First-principles data

compound; system; functional; remark; result
an adlayer of atomic F on Al-terminated NiAl(100); 1.0 nm² cell; rev-vdW-DF2; "not checked against measurements; may be far too high, as forms that rebuild the surface were set aside"; mean formation energy per adsorbate at 20.1 per nm², against F2(g) -4.32 eV
adlayer of atomic Cu on Al/Cu-terminated θ-CuAl2(101); 1.41 nm² surface supercell; rev-vdW-DF2; "not checked against measurements; the surface itself rearranges; may be far too high, as forms that rebuild the surface were set aside"; E_f per adsorbate at 8.5 nm⁻² (average, referenced to bulk Cu) -0.04 eV
C2H5-covered Al/Ru-terminated RuAl(110); 1.01 nm² surface supercell; optB88-vdW//rev-vdW-DF2; not checked against measurements; "adlayer formation energy per adsorbate at 7.9/nm², with gaseous CH4 and H2 as reference states 1.41 eV; adlayer formation energy per adsorbate at 8.9/nm², with gaseous CH4 and H2 as reference states 1.65 eV"
adlayer of CHC on Al-terminated D023-ZrAl3(110); 1.47 nm² surface supercell; rev-vdW-DF2; not checked against measurements; "adlayer formation energy per adsorbate at 0.7/nm², with gaseous CH4 and H2 as reference states 3.06 eV; adlayer formation energy per adsorbate at 2.7/nm², with gaseous CH4 and H2 as reference states 2.94 eV; adlayer formation energy per adsorbate at 4.1/nm², with gaseous CH4 and H2 as reference states 2.95 eV"
adlayer of Cp on Al/Cu-terminated η2-CuAl(001) (axes b < c < a); 1.48 nm² surface supercell; rev-vdW-DF2; not checked against measurements; adlayer formation energy per adsorbate at 4.7/nm², with gaseous CH4 and H2 as reference states 5.61 eV
an adlayer of NH2 on Al-terminated Ni2Al3(10-11); 1.21 nm² cell; rev-vdW-DF2; "not checked against measurements; the surface itself rearranges; at best metastable in rev-vdW-DF2"; adlayer formation energy per adsorbate at 14.9/nm², with gaseous NH3 and H2 as reference states -0.32 eV
EtCp/Rh(100); 1.82 nm² surface supercell; RPBE//rev-vdW-DF2; "not checked against measurements; a forced packing, past saturation; lies above a mixture of thinner and denser layers in rev-vdW-DF2"; adlayer formation energy per adsorbate at 3.3/nm², with gaseous CH4 and H2 as reference states 7.88 eV
CHC/Ir(100); 1.19 nm² surface supercell; optB88-vdW//rev-vdW-DF2; "the surface itself rearranges; a forced packing, past saturation"; adlayer formation energy per adsorbate at 10.1/nm², with gaseous CH4 and H2 as reference states 3.00 eV
an adlayer of PtCp on Pt(111); 1.69 nm² cell; RPBE//rev-vdW-DF2; not checked against measurements; "mean energy of formation per adsorbate from Pt(s), CH4(g) and H2(g) at 0.6 per nm² 6.11 eV; mean energy of formation per adsorbate from Pt(s), CH4(g) and H2(g) at 1.2 per nm² 6.23 eV; mean energy of formation per adsorbate from Pt(s), CH4(g) and H2(g) at 2.4 per nm² 6.71 eV; mean energy of formation per adsorbate from Pt(s), CH4(g) and H2(g) at 3.5 per nm² 6.95 eV; mean energy of formation per adsorbate from Pt(s), CH4(g) and H2(g) at 4.1 per nm² 7.20 eV; mean energy of formation per adsorbate from Pt(s), CH4(g) and H2(g) at 4.7 per nm² 7.46 eV"
adlayer of Cp on Si/Ti-terminated C54-TiSi2(131) (axes a < b < c); 1.84 nm² surface supercell; r2SCAN+rVV10//rev-vdW-DF2; not checked against measurements; "adlayer formation energy per adsorbate at 3.8/nm², with gaseous CH4 and H2 as reference states 5.57 eV; adlayer formation energy per adsorbate at 4.3/nm², with gaseous CH4 and H2 as reference states 5.85 eV"